We ran ωB97M-V//ωB97X-D3(BJ) on gas-phase fragmentation of the HfF$_{4}$(PH$_{3}$)⁻ anion to F⁻ and neutral HfF$_{3}$(PH$_{3}$) (remark: not checked against measurements) and found that its dissociation energy at 0 K is 3.82 eV.

We ran ωB97M-V//ωB97X-D3(BJ) on the gas-phase dissociation Mo(PhEt)(CO)⁻ → Mo(CO)⁻ + PhEt (PhEt: ethylbenzene) (remark: not checked against measurements; the double hybrid and the other functionals disagree; a ground state's spin is unsure; spin-contaminated) and found that its dissociation energy at 0 K is 2.54 eV.

We ran ωB97M-V//ωB97X-D3(BJ) on the unimolecular decomposition TaO$_{2}$(OH)⁻ → OH + TaO$_{2}$⁻ in vacuum (remark: not checked against measurements) and found that its dissociation energy at 0 K is 5.06 eV.

We ran ωB97M-V//ωB97X-D3(BJ) on the gas-phase dissociation Mo(iPr)Cl5⁺ (rearranged) → MoCl5⁺ + iPr (remark: not checked against measurements; far from the other functionals) and found that its dissociation energy at 0 K is 3.35 eV.